Computed values

- iron monoaluminide (space group Pm-3m), in shear on (112) along [-1-11], other stresses relaxed: DFT (r2SCAN) (remark: a lower, probably false magnetic state was set aside; run without spin, though a magnetic state lies lower at the highest stress) Fe–Fe distance for the most elongated Fe–Fe neighbor pair under 0% shear strain 2.840 angstrom, Fe–Fe distance for the most elongated Fe–Fe neighbor pair under 1.4% shear strain 2.863 angstrom, Fe–Fe distance for the most elongated Fe–Fe neighbor pair under 3.5% shear strain 2.898 angstrom, Fe–Fe distance for the most elongated Fe–Fe neighbor pair under 7% shear strain 2.959 angstrom